DFT results

* GaN(0001) with 3/4 ML of F (1 ML = one per top-layer Ga atom), surface Ga atom (bonded to 3 N and F; 1.8 Å below the surface's top heavy atom; one of 6 alike): HSE06 ΔSCF on r2SCAN+rVV10 geometries (remark: its lab check passed, but had no case like this; the slab has an unscreened polarization field; its calibration, in a metal, may not carry over) Ga 2p3/2 CEBE (vs. vacuum, calibrated to one measured line) 1124.71 eV
* bare amorphous InGaZnO4, surface Ga atom (bonded to 3 O, and to Cl of the adsorbate; 1.1 Å below the adsorbate-free surface's top heavy atom) beside reacted SiCl4 (split into Cl3Si (on O and Zn) and Cl (on Ga)), coverage 0.86 per nm²: PBEsol ΔSCF on r2SCAN+rVV10 geometries (remark: its lab check passed, but had no case like this; one small patch, and a learned potential made the glass; its calibration, in a metal, may not carry over; other products may be lower) Ga 2p3/2 binding energy (referenced to the vacuum level of the adsorbate-free surface, calibrated to one measured line) 1123.45 eV